DFT results

According to HSEsol, the (100) surface of In3Al2Sb5 [Imm2] (6.8 Å film) has a valence band maximum below the vacuum level of 5.14 eV.
According to DFT-r2SCAN, the (010) surface plane of Rb2Cu2ZrS4 [C2/m] (5.7 Å thick film) has a valence band maximum below the vacuum level of 3.14 eV.
According to DFT-HSE06, the (100) surface plane of β-NaFeO2-type lithium indium sulfide (6.9 Å thick film) has a valence band maximum below the vacuum level of 6.66 eV.
At the optPBE-vdW level, a thin (100)-oriented layer of CaMgSb2 (~9 Å slab cut parallel to {100} of the tetragonal parent structure, with Cd occupying the outermost Mg sites) shows a valence band maximum below the vacuum level of 4.11 eV.
According to DFT-r2SCAN, the (010) surface plane of InAl2B2As5 [Cm] (5.6 Å thick film) has a valence band maximum below the vacuum level of 5.29 eV.
At the HSE12 level, a nanosheet of GeBi2Se4 [R-3m] (layer count 2) shows a valence band maximum below the vacuum level of 5.92 eV.
According to WC, the (001) surface plane of Li9BiSb2 [Immm] (6.9 Å thick film) has a valence band maximum below the vacuum level of 3.89 eV.
According to DFT-r2SCAN, the (110) surface plane of Cd2Mn3O8 [C2/m] (15.1 Å thick film) (remark: not the ground state) has a valence band maximum below the vacuum level of 5.87 eV.
At the MS2 level, the (010) surface plane of LiSnBr3 [P21/m] (8.6 Å thick film) shows a valence band maximum below the vacuum level of 6.31 eV.
At the DFT-HSE06 level, the (11-20) surface plane of Mg2PbF6 [P-31m] (10.6 Å thick film) shows a valence band maximum below the vacuum level of 8.64 eV.
At the mBEEF level, the (0001) surface plane of Fr2RbSb [P63/mmc] (12.0 Å thick film) shows a valence band maximum below the vacuum level of 2.04 eV.
At the DFT-r2SCAN level, the (11-20) surface of Cd4ZnS5 [R3m] (6.1 Å film) shows a valence band maximum below the vacuum level of 6.14 eV.
According to DFT (LDA), the (100) surface plane of In2AlN3 [I-4m2] (8.4 Å thick film) has a valence band maximum below the vacuum level of 5.42 eV.
According to DFT-r2SCAN, the (110) surface of Rb2PtH6 [Fm-3m] (11.9 Å film) has a valence band maximum below the vacuum level of 5.75 eV.
According to DFT-r2SCAN, the (010) surface plane of ordered ZnSe0.5Te0.5 [Cm] (6.2 Å thick film) has a valence band maximum below the vacuum level of 5.68 eV.
According to DFT (LDA), a sheet of SrPb2O2Cl2 [C2/m] (3 layers) has a valence band maximum below the vacuum level of 6.22 eV.
At the DFT-r2SCAN level, the (11-20) surface of RbCaCO3F [P-6m2] (5.1 Å film) shows a valence band maximum below the vacuum level of 5.78 eV.
According to sX-LDA, a (110) film of Ga2NP (about 9 Å thick (on the ordered crystal's own axes), with As for the outermost P) has a valence band maximum below the vacuum level of 5.82 eV.
According to DFT-PBEsol, the (11-20) surface of Cd2Zn2Se3Te [R3m] (8.4 Å film) has a valence band maximum below the vacuum level of 5.53 eV.
At the DFT-HSE06 level, the (100) surface of ScBiO3 [Pnma] (5.8 Å film) shows a valence band maximum below the vacuum level of 5.92 eV.
According to DFT-HSE06, the (001) surface plane of cobalt phosphoselenide [P213] (8.3 Å thick film) has a valence band maximum below the vacuum level of 5.57 eV.
According to DFT-HSE06, the (11-20) surface plane of KCdBiCl6 [P312] (10.4 Å thick film) has a valence band maximum below the vacuum level of 7.96 eV.
At the DFT-PBEsol level, the (010) surface plane of ordered Mg0.5Hg0.5S [Pna21] (4.1 Å thick film) shows a valence band maximum below the vacuum level of 6.23 eV.
At the DFT-r2SCAN level, the (010) surface of CuVO3 [Cm] (6.3 Å film) shows a valence band maximum below the vacuum level of 5.01 eV.